Computed values

When ordered BeI1.25Br0.75 in P1 (biaxially strained by -1.5% in the (001) plane, cell otherwise fixed) is calculated with GLLB-SC (remark: doubtful), the directionally averaged hole effective mass (harmonic mean) is 2.779 m_e.

We ran PBE+D3(BJ) on In4Se3S in P3m1 and found that its directionally averaged hole effective mass (harmonic mean) is 0.137 m_e, its Hill-averaged shear modulus G_H is 15.85 GPa, its Young's modulus (Voigt–Reuss–Hill average) is 40.23 GPa, its elastic constant C11 is 67.16 GPa and its elastic constant C12 is 23.46 GPa.

We ran PBE on Ge3SnTi2O9 in P4/mmm and found that its directionally averaged hole effective mass (harmonic mean) is 1.374 m_e.

We ran r2SCAN+D3(BJ) on SI2 in P42/mnm (fixed SeI2 cell) and found that its directionally averaged hole effective mass (harmonic mean) is 2.095 m_e, its Hill-averaged shear modulus G_H is 3.25 GPa, its Young's modulus (Voigt–Reuss–Hill average) is 8.29 GPa, its elastic constant C11 is 5.09 GPa and its elastic constant C12 is 4.56 GPa.

We ran PBE+U on CaTa2O6 in P42/mnm and found that its directionally averaged hole effective mass (harmonic mean) is 2.511 m_e.

We ran r2SCAN on ordered Ge0.5Sn0.5O2 in P-6m2 (remark: doubtful) and found that its directionally averaged hole effective mass (harmonic mean) is 5.023 m_e.

We ran PBEsol+D3 on ordered Sn0.5Si0.5S2 in C2 (remark: doubtful: it relaxed to a cell whose proportions differ from the given one's by over 8%) and found that its directionally averaged hole effective mass (harmonic mean) is 1.216 m_e.

When ordered Cd0.4Zn0.6Se0.2Te0.8 in R3m (-2.4% strain applied along the [1-100] axis) is calculated with PBEsol, the directionally averaged hole effective mass (harmonic mean) is 0.213 m_e, the strain energy E_s is 2.987 meV per atom and the applied uniaxial stress (σ > 0 for tension) is -1.282 GPa.

We ran PBE+D3 on Cd5MgS2Se4 in P3m1 and found that its directionally averaged hole effective mass (harmonic mean) is 0.348 m_e.

We ran r2SCAN on GaAl2Sb2As in P3m1 and found that its directionally averaged hole effective mass (harmonic mean) is 0.138 m_e.

When ordered CdS0.25Se0.5Te0.25 in Cm is calculated with AM05, the directionally averaged hole effective mass (harmonic mean) is 0.171 m_e.

We ran GFN1-xTB (tight binding) on 8H-SiC and found that its directionally averaged hole effective mass (harmonic mean) is 0.922 m_e. When SiC (6H, P63mc) is measured, the hole mass is 1 m_e (p-type, Hall measurements).

When ordered Mg0.2Zn0.8O in R-3m (+1.12% shear, axes [0001] and [11-20]) is calculated with PBE+D3(BJ), the directionally averaged hole effective mass (harmonic mean) is 1.103 m_e.

We ran LDA on Cs2AgYCl6 in Fm-3m (fixed Cs2NaYCl6 cell) and found that its directionally averaged hole effective mass (harmonic mean) is 0.847 m_e.

We ran PBEsol on RbLaS2 in R-3m (+1.6% uniaxial strain along [0001], other dimensions held) and found that its directionally averaged hole effective mass (harmonic mean) is 0.760 m_e, its strain energy E_s is 1.316 meV per atom and its applied uniaxial stress (σ > 0 for tension) is 0.951 GPa.

When ordered SrHf0.5Zr0.5O3 in P4/mmm (at 20 gigapascals) is calculated with PBEsol (remark: doubtful), the directionally averaged hole effective mass (harmonic mean) is 1.148 m_e.

When SnGe5N8 in R-3m (+1% uniaxial strain along [1-100]) is calculated with PBEsol (remark: doubtful), the directionally averaged hole effective mass (harmonic mean) is 0.798 m_e.

We ran LDA on ordered Sn0.5Ge0.5Se0.5Te0.5 in R3m (-1% biaxial strain parallel to (11-20)) (remark: doubtful: the gap is so narrow that the bands may be inverted) and found that its directionally averaged hole effective mass (harmonic mean) is 0.166 m_e.

When GaAl2N3 in Cm (fixed InAl2N3 cell) is calculated with PBEsol, the directionally averaged hole effective mass (harmonic mean) is 0.503 m_e.

We ran rev-vdW-DF2 on ordered W0.5Mo0.5SeTe in P3m1 (+1.5% strain applied along the [11-20] axis) and found that its directionally averaged hole effective mass (harmonic mean) is 1.074 m_e, its strain energy E_s is 2.182 meV per atom and its applied uniaxial stress (σ > 0 for tension) is 2.048 GPa.

We ran revPBE on AgNaHI in P4mm and found that its directionally averaged hole effective mass (harmonic mean) is 0.511 m_e.

We ran TPSS on SnWO5 in Pm (remark: doubtful) and found that its directionally averaged hole effective mass (harmonic mean) is 2.132 m_e.

We ran PBEsol on ordered ZnS0.5Se0.5 in P3m1 (+0.5% strain applied along the [0001] axis) and found that its directionally averaged hole effective mass (harmonic mean) is 0.335 m_e, its strain energy E_s is 0.149 meV per atom and its applied uniaxial stress (σ > 0 for tension) is 0.568 GPa.

We ran MS2 on Sc2AlN3 in Immm (+1% biaxial strain in the (001) plane, other dimensions held) and found that its directionally averaged hole effective mass (harmonic mean) is 0.415 m_e, its strain energy E_s is 3.357 meV per atom and its mean in-plane normal stress in the tension-positive convention is 5.390 GPa.